Computed values

GAM run on Nb4TiC3 (space group P63/mmc), at 4 GPa finished: cell volume per atom = 12.8 Å³/atom
PET-MAD-S 1.6 (machine-learned potential) run on In4N2PSb (space group Amm2) finished: Debye temperature (elastic) = 258.8 K
PET-OMat-S (machine-learned potential) run on Ti5Ag3Ga2 (space group P3m1) finished: C44 = 37.21 GPa, isotropic Poisson ratio (VRH) = 0.356, longitudinal acoustic velocity (polycrystalline average) = 4.570 km/s, speed of sound (shear waves, polycrystal) = 2.161 km/s, Debye temperature (elastic) = 280.3 K
PBEsol run on SnCdS (space group P3m1), -1.2% biaxial strain in the (0001) plane finished: density of states within about 0.2 eV of the Fermi energy = 0.329 states/eV per atom, ⟨vF⟩ = 8.033 10⁵ m/s, E_strain = 1.221 meV per atom, average of the two in-plane principal stresses (tension taken as positive) = -0.666 GPa
HSE12 run on FeCo4Ni8 (space group C2/m), at 4 GPa finished: magnetization M = 1.32 μB/atom
PET-OMat-S (machine-learned potential) run on GaAl2Zn3Au3Hf3 (space group P-1) (remark: without LO-TO splitting) finished: ω_max(Γ) = 286 cm⁻¹
PBEsol run on Ba2FeTaO6 (space group Fm-3m), spins parallel finished: cell volume per atom = 13.2 Å³/atom
PBEsol run on ZrSrTeO6 (space group P312), at 3 GPa finished: harmonic average of the effective mass of holes over crystal directions = 5.865 mₑ, median energy of optical transitions = 8.774 eV
rVV10 run on AgSnBi (space group I4mm) finished: C33 = 52.49 GPa, C44 = 2.24 GPa, isotropic Poisson ratio (VRH) = 0.451
PBEsol run on CaPt2AlSn (space group P4/nmm), +2% uniaxial strain along [110], other dimensions held finished: density of states within about 0.2 eV of the Fermi energy = 0.558 states/eV per atom, E_strain = 2.406 meV per atom, uniaxial stress (tension positive) = 1.964 GPa
HSE06 run on Rb3TeO3F3 (space group R3) finished: calculated Eg^dir = 4.609 eV
MACE-MPA-0 (machine-learned potential) run on SnBa2Te3 (space group C2/c) finished: lowest optical phonon frequency at Γ (imaginary shown as negative) = -39.26 cm⁻¹
PBEsol run on ZrTiNi2Si2 (space group P-4m2), on the lattice of ZrTiPt2Si2 finished: harmonic average of the effective mass of holes over crystal directions = 0.815 mₑ, Hill shear modulus = 61.05 GPa, Hill-averaged Young's modulus = 143.7 GPa, C11 = 160.1 GPa, C12 = 26.59 GPa
LDA run on Al3Mo3NbTi (space group Pmm2) finished: density of states within about 0.2 eV of the Fermi energy = 0.688 states/eV per atom
OFR2 run on NiPtFe4 (space group P6/mmm), +2% biaxial strain in the (0001) plane finished: magnetization M = 1.76 μB/atom
HSE06 run on Gd3Co2Zn (space group P4/mmm) finished: calculated band gap = 0.00 eV
HSE06 run on Ce2S2Te (space group I4/mmm) (remark: doubtful) finished: calculated band gap = 1.17 eV
HSE06 run on hexagonal-diamond Ge (space group P63/mmc), +1.5% shear strain between [0001] and [1-100] finished: calculated band gap = 0.33 eV
LDA run on CdHg4Se2Te3 (space group I-4m2) (remark: without LO-TO splitting) finished: ω_max(Γ) = 186 cm⁻¹
HSE06 run on NiCo3Ir (space group Imm2) finished: density of states within about 0.4 eV of the Fermi energy = 0.410 states/eV per atom, largest atomic spin magnetic moment = 2.154 μ_B
BLYP run on VRu2Ga (space group P42/mmc) (remark: doubtful: it includes the strain energy of another functional's geometry) finished: energy relative to the Fm-3m ordering = 53.39 meV per atom
rVV10 run on C18H4I4N4S4 (space group P-1) finished: cell volume per atom = 15.7 Å³/atom
AM05 run on Nb2CoLaO7Br (space group P4/mmm), +1.5% biaxial strain in the (001) plane finished: magnetization M = 0.25 μB/atom
WC run on AlAuSTe (space group I212121) (remark: doubtful) finished: harmonic average of the effective mass of holes over crystal directions = 0.195 mₑ